First-principles data

zircon LuVO4; DFT (r2SCAN) (remark: doubtful); reciprocal of the direction-averaged inverse hole effective mass 6.865 m₀